Crystal, Symmetry, Case, Method, Result
Ba8Mg2Au, C2/m, 197Au Mössbauer spectrum, r2SCAN meta-GGA, electric quadrupole splitting at the gold nucleus -1.40 mm/s; main component Vzz of the EFG tensor at Au -12.8 ×10²¹ V/m²; EFG asymmetry parameter η at the Au site 0.42
Na4CoIr3S8, R-3m, 193Ir Mössbauer spectrum, r2SCAN meta-GGA, electric quadrupole splitting at the iridium nucleus 1.74 mm/s; main component Vzz of the EFG tensor at Ir 10.7 ×10²¹ V/m²; EFG asymmetry parameter η at the Ir site 0.61
CrRh5Ir2, I4/mmm, 193Ir Mössbauer spectrum, r2SCAN meta-GGA, electric quadrupole splitting at the iridium nucleus 0.24 mm/s; main component Vzz of the EFG tensor at Ir 1.59 ×10²¹ V/m²; EFG asymmetry parameter η at the Ir site 0.00
CsAuS2, P4/mbm, Mössbauer hyperfine parameters of 197Au, r2SCAN+rVV10, electric quadrupole splitting at the gold nucleus 2.41 mm/s; main component Vzz of the EFG tensor at Au 21.5 ×10²¹ V/m²; EFG asymmetry parameter η at the Au site 0.61
YAuGa, Pnma, Mössbauer hyperfine parameters of 197Au, r2SCAN meta-GGA, electric quadrupole splitting at the gold nucleus 2.09 mm/s; main component Vzz of the EFG tensor at Au 19.6 ×10²¹ V/m²; EFG asymmetry parameter η at the Au site 0.15
AgAu2GeSe4, I222, 197Au Mössbauer spectrum, r2SCAN+rVV10, electric quadrupole splitting at the gold nucleus -3.88 mm/s; main component Vzz of the EFG tensor at Au -36.6 ×10²¹ V/m²; EFG asymmetry parameter η at the Au site 0.01
Ti5Au2Si2, Cmce, Mössbauer hyperfine parameters of 197Au, r2SCAN meta-GGA, electric quadrupole splitting at the gold nucleus -2.42 mm/s; main component Vzz of the EFG tensor at Au -20.2 ×10²¹ V/m²; EFG asymmetry parameter η at the Au site 0.90
Ag3AuIn, Pnma, Mössbauer hyperfine parameters of 197Au, r2SCAN meta-GGA, electric quadrupole splitting at the gold nucleus -0.12 mm/s
IrPtSi2, Pmc2_1, Mössbauer hyperfine parameters of 193Ir, r2SCAN meta-GGA, electric quadrupole splitting at the iridium nucleus 2.32 mm/s; main component Vzz of the EFG tensor at Ir 14.9 ×10²¹ V/m²; EFG asymmetry parameter η at the Ir site 0.27
Ti6IrC4, Cmcm, Mössbauer hyperfine parameters of 193Ir, r2SCAN meta-GGA, electric quadrupole splitting at the iridium nucleus -3.79 mm/s; main component Vzz of the EFG tensor at Ir -24.6 ×10²¹ V/m²; EFG asymmetry parameter η at the Ir site 0.01
LaAu2Al5, Immm, Mössbauer hyperfine parameters of 197Au, r2SCAN meta-GGA, electric quadrupole splitting at the gold nucleus -0.13 mm/s; main component Vzz of the EFG tensor at Au -1.20 ×10²¹ V/m²; EFG asymmetry parameter η at the Au site 0.44
AuRhS2, P2/c, Mössbauer hyperfine parameters of 197Au, r2SCAN meta-GGA, electric quadrupole splitting at the gold nucleus -4.25 mm/s; main component Vzz of the EFG tensor at Au -39.8 ×10²¹ V/m²; EFG asymmetry parameter η at the Au site 0.21
Sr8NiAu2, C2/m, Mössbauer hyperfine parameters of 197Au, r2SCAN meta-GGA, electric quadrupole splitting at the gold nucleus -1.18 mm/s; main component Vzz of the EFG tensor at Au -10.9 ×10²¹ V/m²; EFG asymmetry parameter η at the Au site 0.35
Hf3Ir2AuAl3, P-62m, Mössbauer hyperfine parameters of 197Au, r2SCAN meta-GGA, electric quadrupole splitting at the gold nucleus 3.03 mm/s; main component Vzz of the EFG tensor at Au 28.6 ×10²¹ V/m²; EFG asymmetry parameter η at the Au site 0.00
Ba8Au2Ga, Cm, Mössbauer hyperfine parameters of 197Au, r2SCAN meta-GGA, electric quadrupole splitting at the gold nucleus -1.83 mm/s; main component Vzz of the EFG tensor at Au -16.6 ×10²¹ V/m²; EFG asymmetry parameter η at the Au site 0.47
Cs2AuCl5, I4mm, Mössbauer hyperfine parameters of 197Au, r2SCAN+rVV10, electric quadrupole splitting at the gold nucleus -1.17 mm/s; main component Vzz of the EFG tensor at Au -11.0 ×10²¹ V/m²; EFG asymmetry parameter η at the Au site 0.00
CoIrGaAl, P4mm, Mössbauer hyperfine parameters of 193Ir, r2SCAN meta-GGA, electric quadrupole splitting at the iridium nucleus -0.38 mm/s; main component Vzz of the EFG tensor at Ir -2.44 ×10²¹ V/m²; EFG asymmetry parameter η at the Ir site 0.00
LaIrSn3, Pmn2_1, Mössbauer hyperfine parameters of 193Ir, r2SCAN meta-GGA, electric quadrupole splitting at the iridium nucleus -1.32 mm/s; main component Vzz of the EFG tensor at Ir -7.80 ×10²¹ V/m²; EFG asymmetry parameter η at the Ir site 0.78
SrIrB, Cmce, Mössbauer hyperfine parameters of 193Ir, r2SCAN meta-GGA, electric quadrupole splitting at the iridium nucleus -8.73 mm/s; main component Vzz of the EFG tensor at Ir -56.2 ×10²¹ V/m²; EFG asymmetry parameter η at the Ir site 0.21
Ni2IrAu, P4/mmm, Mössbauer hyperfine parameters of 197Au, r2SCAN meta-GGA, electric quadrupole splitting at the gold nucleus 0.94 mm/s; main component Vzz of the EFG tensor at Au 8.89 ×10²¹ V/m²; EFG asymmetry parameter η at the Au site 0.00
Sc4Ni3Au, R-3m, Mössbauer hyperfine parameters of 197Au, r2SCAN meta-GGA, electric quadrupole splitting at the gold nucleus -0.35 mm/s; main component Vzz of the EFG tensor at Au -3.27 ×10²¹ V/m²; EFG asymmetry parameter η at the Au site 0.00
Dy5Au2Sb, I4/mcm, Mössbauer hyperfine parameters of 197Au, r2SCAN meta-GGA, electric quadrupole splitting at the gold nucleus -1.84 mm/s; main component Vzz of the EFG tensor at Au -16.0 ×10²¹ V/m²; EFG asymmetry parameter η at the Au site 0.75
Cs2RbAu3Bi2, R-3m, Mössbauer hyperfine parameters of 197Au, r2SCAN+rVV10, electric quadrupole splitting at the gold nucleus -4.25 mm/s; main component Vzz of the EFG tensor at Au -39.7 ×10²¹ V/m²; EFG asymmetry parameter η at the Au site 0.25
Rb6AuH3Cl2, C2/m, Mössbauer hyperfine parameters of 197Au, r2SCAN+rVV10, electric quadrupole splitting at the gold nucleus 0.33 mm/s; main component Vzz of the EFG tensor at Au 2.93 ×10²¹ V/m²; EFG asymmetry parameter η at the Au site 0.67
AgGeIrO6, C2/c, Mössbauer hyperfine parameters of 193Ir, r2SCAN meta-GGA, electric quadrupole splitting at the iridium nucleus 0.84 mm/s; main component Vzz of the EFG tensor at Ir 5.29 ×10²¹ V/m²; EFG asymmetry parameter η at the Ir site 0.45
PtAg6Au, P4/mmm, 197Au Mössbauer spectrum, r2SCAN meta-GGA, electric quadrupole splitting at the gold nucleus -0.10 mm/s; main component Vzz of the EFG tensor at Au -0.93 ×10²¹ V/m²; EFG asymmetry parameter η at the Au site 0.00
Ni4Rh3Ir, C2/m, 193Ir Mössbauer spectrum, r2SCAN meta-GGA, electric quadrupole splitting at the iridium nucleus 0.07 mm/s; main component Vzz of the EFG tensor at Ir 0.46 ×10²¹ V/m²; EFG asymmetry parameter η at the Ir site 0.57
Pd2AuSn4, R-3m, Mössbauer hyperfine parameters of 197Au, r2SCAN meta-GGA, electric quadrupole splitting at the gold nucleus -2.07 mm/s; main component Vzz of the EFG tensor at Au -19.5 ×10²¹ V/m²; EFG asymmetry parameter η at the Au site 0.00
La3Au2Zn, P4/mmm, Mössbauer hyperfine parameters of 197Au, r2SCAN meta-GGA, electric quadrupole splitting at the gold nucleus -0.32 mm/s; main component Vzz of the EFG tensor at Au -3.06 ×10²¹ V/m²; EFG asymmetry parameter η at the Au site 0.00
ZrAuGe, Pnma, 197Au Mössbauer spectrum, r2SCAN meta-GGA, electric quadrupole splitting at the gold nucleus 1.00 mm/s; main component Vzz of the EFG tensor at Au 9.07 ×10²¹ V/m²; EFG asymmetry parameter η at the Au site 0.49
Ca3Au2In4, C2/m, 197Au Mössbauer spectrum, r2SCAN meta-GGA, electric quadrupole splitting at the gold nucleus 3.98 mm/s; main component Vzz of the EFG tensor at Au 37.6 ×10²¹ V/m²; EFG asymmetry parameter η at the Au site 0.03
RbCu2AuS2, C2/m, Mössbauer hyperfine parameters of 197Au, r2SCAN+rVV10, electric quadrupole splitting at the gold nucleus -4.70 mm/s; main component Vzz of the EFG tensor at Au -44.2 ×10²¹ V/m²; EFG asymmetry parameter η at the Au site 0.07